Calculated properties

gaseous Ir(MeCp)(C2H4)2⁺, doublet, cation of: bis(ethylene)(methylcyclopentadienyl)iridium
functional: ωB97X-D3(BJ)
zero-point energy: 6.091 eV

gaseous Co(NMe2)2⁻, triplet, anion of: bis(dimethylamido)cobalt
functional: ωB97X-D3(BJ)
zero-point energy: 4.350 eV

gaseous GaH2(OtBu)⁺, doublet, cation of: (tert-butoxo)dihydridogallium
functional: ωB97X-D3(BJ)
zero-point energy: 3.759 eV

gaseous In(CF3), name: (trifluoromethyl)indium
functional: ωB97X-D3(BJ)
zero-point energy: 0.330 eV
lowest harmonic wavenumber: 93 cm-1
highest harmonic wavenumber: 1166 cm-1

gaseous WO2F, name: fluorodioxotungsten
functional: ωB97X-D3(BJ)
zero-point energy: 0.214 eV

gaseous Se(OH)(OiPr)⁺, doublet, cation of: hydroxo(isopropoxo)selenium
functional: ωB97X-D3(BJ)
remark: the ion is at best metastable
zero-point energy: 3.055 eV

gaseous TaCl4(acac)⁺, doublet, cation of: (acetylacetonato)tetrachlorotantalum
functional: ωB97X-D3(BJ)
zero-point energy: 3.198 eV

gaseous GeH2Cl, name: chlorogermyl radical
functional: ωB97X-D3(BJ)
zero-point energy: 0.423 eV

gaseous W(CO)5(OH2), name: aquapentacarbonyltungsten
functional: ωB97X-D3(BJ)
zero-point energy: 1.795 eV

gaseous GeO2, name: germanium dioxide
functional: ωB97X-D3(BJ)
zero-point energy: 0.155 eV

gaseous MnS, name: manganese monosulfide
functional: ωB97X-D3(BJ)
zero-point energy: 0.033 eV
harmonic wavenumber: 532 cm-1

gaseous Ag(dmae)⁺, doublet, cation of: (2-dimethylaminoethoxo)silver
functional: ωB97X-D3(BJ)
zero-point energy: 3.902 eV

gaseous HfCl3(OEt)⁻, doublet, anion of: trichloro(ethoxo)hafnium
functional: ωB97X-D3(BJ)
zero-point energy: 1.984 eV

gaseous BH3(NMe3)⁺, doublet, cation of: trihydrido(trimethylamine)boron
functional: ωB97X-D3(BJ)
zero-point energy: 4.165 eV

gaseous InCl(OtBu)⁻, singlet, anion of: (tert-butoxo)chloroindium
functional: ωB97X-D3(BJ)
zero-point energy: 3.416 eV

gaseous NCl2, name: nitrogen dichloride
functional: ωB97X-D3(BJ)
zero-point energy: 0.113 eV